{"compound": "LiZn8Zr9N18", "space_group": "#156", "method": "r²SCAN", "bulk modulus [GPa]": 183}
{"compound": "ZrFe2Si2", "space_group": "#139", "method": "r²SCAN", "bulk modulus [GPa]": 161}